compound	symmetry	case	functional	remark	result
ZrO2 (zirconium oxide)	P42/nmc	tin replacing zirconium (SnZr)	r2SCAN with HSE06 band edges	such peaks were too low in GaN	peak emission energy Eem for hole capture at charge -2 (if radiative) 3.01 eV
gas-phase reaction Ti(vinyl)4 → Ti(vinyl)3 + vinyl	-	-	a collision-limit estimate on ωB97M(2)//PBE0-D3(BJ)	not checked against measurements	common logarithm of an upper bound on the high-pressure-limit rate constant in s⁻¹ at 200 °C -9.6; common logarithm of an upper bound on the high-pressure-limit rate constant in s⁻¹ at 300 °C -4.7; common logarithm of an upper bound on the high-pressure-limit rate constant in s⁻¹ at 400 °C -1.2
amorphous InGaZnO4 with a low mass density of 5.53 g cm⁻³	-	O atom (bonded to 2 In and 1 Ga at 1.79 to 2.10 Å), undefected host, quenched structure no. 1	r2SCAN with semicore states	such values missed their lab check; a learned potential made the glass	¹⁷O C_Q 4.53 MHz
reaction InH2(OH)(g) + e⁻ → InH(OH)⁺(g) + H⁻(g) + e⁻	-	-	ωB97M-V//ωB97X-D3(BJ)	not checked against measurements	0 K thermochemical threshold energy 9.29 eV
the gas-phase dissociation InCl(OH2)⁻ (in loosely held pieces) → In(OH2)⁻ (as loosely held pieces) + Cl	-	-	ωB97M-V//ωB97X-D3(BJ)	not checked against measurements	dissociation energy (T = 0 K) 4.67 eV
MgO (magnesia)	Fm-3m	magnesium vacancy (VMg), charge 0, spin 1, about D4h symmetry, nucleus: O with 5 Mg at 2.01 to 2.06 Å, 3.05 Å from the atom with the most spin, mean of 4 alike	PBEsol on HSE06 geometries	HSE06, which gave the structure, may spread the hole too far; the sign means little, as η is near 1	CQ(¹⁷O) 0.64 MHz
one carbon atom on suspended monolayer 1H-WS2 with a single top-side sulfur vacancy	-	at the TS for diffusion through the layer	r2SCAN+rVV10	bonds of the sheet break open	height above the sheet's mid-plane -1.42 Å; Bader net charge Q_C -0.60 e; magnetic moment in the PAW sphere of C 0.00 μB; shortest distance between the guest C and the S atoms of the sheet 1.72 Å; shortest distance between the guest C and the W atoms of the sheet 1.94 Å; largest sheet-atom displacement 0.65 Å
NH2NH/Ru(10-11) adsorption system	-	-	rev-vdW-DF2	-	net atoms-in-molecules (AIM) charge of the adsorbate -0.26 e; adsorbate-induced work function change, one adsorbate per 0.93 nm² -1.12 eV; top harmonic vibrational frequency of the adsorbed species 3375 cm⁻¹
initially clean Cu(111) after adsorption of 1.5 O atoms per nm²	-	reaction H2O(g) → O(surface) + H2(g), 0.66 nm² surface cell	r2SCAN+rVV10	this method missed its lab check	average ΔE of reaction over the coverage range from zero to the present coverage 0.60 eV
the reaction BCl* + H* → HCl* + B* on W(110)	-	-	rev-vdW-DF2	this method missed its lab check; the path may rise further; only an estimate, as no saddle converged; the top lies below the separated reactants or products	ETS − EIS, with the reactants adsorbed separately as the initial state 0.21 eV
In-Ga-Zn oxide (amorphous, 1:1:2 metal atomic ratio)	-	O atom (bonded to 1 In, 1 Ga and 2 Zn; 3.89 Å from the defect) at an O vacancy (charge +2; the missing O was bonded to 1 In, 1 Ga and 2 Zn; nearest metals Zn at 2.4 Å, In at 2.5 Å, Zn at 2.7 Å, Zn at 2.9 Å and Ga at 3.0 Å)	HSE06 on r2SCAN geometries	such values missed their lab check; a learned potential made the glass; includes a lasting rearrangement of the glass	¹⁷O C_Q -2.03 MHz
A-lanthanum(III) oxide	-	antimony interstitial (Sb_i), in the lowest-energy configuration along its migration path	r2SCAN	not checked against measurements	relaxation volume of the defect with charge -1, electron chemical potential at the VBM 45.0 Å3; trace of the relaxation volume tensor for q = -1, EF at the CBM 44.7 Å3
gas-phase reaction HfCp2(OiPr)2 → HfCp2H(OiPr) + Me2CO	-	-	transition-state theory on r2SCAN-D4//PBE0-D3(BJ)	not checked against measurements	log10 k_uni (s⁻¹) in the high-pressure limit at 200 °C -9.7; log10 k_uni (s⁻¹) in the high-pressure limit at 300 °C -5.7; log10 k_uni (s⁻¹) in the high-pressure limit at 400 °C -2.9
sinoite (disilicon dinitride oxide)	-	pair made of oxygen on the nitrogen site and a nitrogen vacancy (ON–VN), charge +1, spin 1/2, about C1 symmetry, nucleus: O with 2 Si at 1.62 to 1.65 Å, 3.94 Å from the atom with the most spin	r2SCAN on HSE06 geometries	this charge is never the stable one; in a test radical the isotropic part was over 25% off the all-electron value	¹⁷O isotropic hyperfine coupling constant -31.5 MHz; ¹⁷O axial hyperfine parameter b with A∥ = a + 2b -2.95 MHz
gas-phase reaction cyclo[CH2CH2CH2CH2CH2CH2] → cyclo[CH2CH2CH2CH2CH2CH] + H	-	-	a collision-limit estimate on r2SCAN-D4//PBE0-D3(BJ) with Lindemann falloff	not checked against measurements	decadic logarithm of the maximum rate coefficient in s⁻¹ at 300 °C in 100 Pa of N2 -17.3
gas-phase reaction between YCl3 and SiH3 yielding YCl2 and SiH3Cl by abstraction	-	-	ωB97X-D3(BJ)	-	entropy of reaction at 298 K and 1 bar 2.8 J/(mol K); zero-point energy difference (products minus reactants) 10.3 kJ mol⁻¹
precursor complex for gas-phase formation of Mo(OH)2Cl4 by addition of MoOCl4 and H2O	-	2S+1 = 1	ωB97M-V//ωB97X-D3(BJ)	not checked against measurements	ΔH(298 K) relative to separated reactants -56.8 kJ mol⁻¹
gas-phase dissociative ionization e⁻ + SiH(NMe2) → SiH⁺ + NMe2 + 2 e⁻	-	-	PBE0-D3(BJ)//ωB97X-D3(BJ)	not checked against measurements	0 K thermochemical threshold energy 12.02 eV
CN adlayer on the N-terminated ε-TaN(10-11) surface	-	surface cell area 1.12 nm²	rev-vdW-DF2	-	work function Φ at 10.7 nm⁻² 7.70 eV; q_Bader per adsorbate (average, 10.7 nm⁻²) -0.46 e
wurtzite-type Al0.75Sc0.25N containing 2.08 at.% substitutional phosphorus on an anion basis	-	fully relaxed, single Al36Sc12PN47 SQS	LDA	the same calculation in HSE06 missed its lab check	calculated electronic band gap (counting any defect levels) 2.73 eV
polar orthorhombic (Pca21) Hf0.5Zr0.5O2 with Ga on 12.5% of the cation sites and Nb on 12.5% of the cation sites	-	at zero stress, single quasirandom Hf12Zr12Ga4Nb4O64 supercell without domain walls, tensor axes: 1 long axis, 3 along P (P = 0 in fluorite)	r2SCAN+rVV10	not checked against measurements	e31 -3.65 C/m²; e32 -2.52 C/m²; e15 -0.54 C/m²; e24 0.90 C/m²
the reaction SiCl2F2* → SiCl2F* + F* on Si-terminated Mo3Si(110)	-	-	rev-vdW-DF2	this method missed its lab check; DFT didn't follow the whole path	ETS − EIS, with the adsorbed reactant as initial state 0.32 eV; ETS − E(gas-phase reactant) -0.03 eV
In-Ga-Zn oxide (amorphous, 1:1:4 metal atomic ratio)	-	O atom (bonded to 4 Zn; 2.69 Å from the defect) at interstitial H (charge -1; as H on metal; nearest metals Zn at 1.7 Å, Zn at 1.7 Å, In at 2.8 Å, Ga at 3.0 Å and Zn at 3.4 Å)	LAK on r2SCAN geometries	such values missed their lab check; a learned potential made the glass; usually not the lowest form at this charge; the sign means little, as η is near 1	¹⁷O C_Q 1.90 MHz
gas-phase dissociation Si(allyl)Cl3⁺ → Si(allyl)Cl2 + Cl⁺	-	-	ωB97M-V//ωB97X-D3(BJ)	not checked against measurements	dissociation energy (T = 0 K) 8.67 eV
α-quartz SiO2	P3221	interstitial B, charge -1, C1 symmetry, local vibrational mode: the highest of 2, mainly a stretch of O-B	PBEsol at r2SCAN's lattice	its lab check passed, but had no case like this	wave number within the harmonic approximation 1458 cm⁻¹
SiH3(NiPr2) adsorbed on bare Ge(100), with buckled dimers (p(2×2))	-	coverage 0.78 per nm², intact	r2SCAN+rVV10	-	E_def(surface) 0.05 eV; deformation energy of the adsorbate 0.17 eV; interaction energy between the deformed adsorbate and the deformed surface -1.20 eV; nonlocal vdW term of the adsorption energy -0.43 eV
amorphous Ga-Zn-O with Ga:Zn = 2:1	-	Ga atom (with a share of the trapped electrons; neighbours O at 1.89, 1.95, 2.00 and 2.02 Å; nearest metal Ga at 2.57 Å; 1.74 Å from the defect) at an O vacancy (charge 0; the missing O was bonded to 3 Ga; nearest metals Ga at 1.6 Å, Ga at 1.7 Å, Ga at 2.4 Å, Ga at 2.8 Å and Zn at 3.1 Å)	r2SCAN	a learned potential made the glass; includes a lasting rearrangement of the glass	additional s electron count in the atom's sphere compared with its defect-free value 0.07
Al(NMe2)3 adsorbed on bare monoclinic HfO2(-111)	-	coverage 0.76 per nm², intact	r2SCAN+rVV10	-	net QTAIM charge of the adsorbate 0.20 e; vacuum level shift upon adsorption -0.42 eV
zincblende indium(III) phosphide	F-43m	indium vacancy (VIn), μ_tot(q = -1) = 2 μB, μ_tot(q = -2) = 1 μB	HSE06	the same atoms are lower as another defect; the spin is unsure; such values missed their lab check	effective phonon energy at charge -1, -1/-2 configuration coordinate 11 meV; E_rel (q = -2, from the q = -1 geometry) 0.40 eV; Huang–Rhys factor on the q = -2 potential energy surface, starting from the q = -1 structure 30; effective phonon energy at charge -2, -1/-2 configuration coordinate 13 meV
hydroxylated α-Al2O3(0001), with 15.3 bridging OH per nm²	-	surface O atom (bonded to 2 Al, and to Si of the adsorbate; accepting an H bond from O; 0.2 Å above the adsorbate-free surface's top heavy atom) beside the adsorbed product of the step O-H* + Si(nPr)Cl3 → O-Si(nPr)Cl2* + HCl, coverage 0.73 per nm²	r2SCAN ΔSCF on r2SCAN+rVV10 geometries	its lab check passed, but had no case like this; the product may have lower forms	O 1s binding energy (referenced to the vacuum level of the adsorbate-free surface, calibrated to one measured line) 535.23 eV; ΔBE(O 1s) vs. the substrate peak 0.99 eV; O 1s XPS shift due to initial-state effects, measured from the substrate's own peak 0.85 eV; O 1s core-level shift from the substrate line (final-state part only) 0.14 eV
Ag substituting for Ni at the (110) twin boundary in MnP-type NiSi	-	1.47 solute atoms per nm²	PBEsol + Landauer transport	the same calculation in r2SCAN missed its lab check on pure metals' clean boundaries; may not be converged	RA_doped − RA_clean 0.030 fΩ m²; resistance-area product 1.18 fΩ m²; average probability of electron reflection 42.1 %; Landauer conductance divided by cross-sectional area 0.3571 ×10¹⁵ S/m²
gas-phase dissociative electron attachment e⁻ + RhCp(CO)(OH2) → Rh(CO)(OH2) + Cp⁻	-	-	B2GP-PLYP-D3(BJ)//ωB97X-D3(BJ)	not checked against measurements	0 K thermochemical threshold energy 1.20 eV